Ba3Mg8Zn3 in Immm | r²SCAN | interband contribution to ε2 at 3 eV: 7.1 | interband contribution to ε2 at 5 eV: 2.5